Q: What does MS-B86bl give for Mg6Pd8PbAs (P2/m, No. 10)?
A: The density of states within about 0.4 eV of the Fermi level is 0.383 states/eV per atom.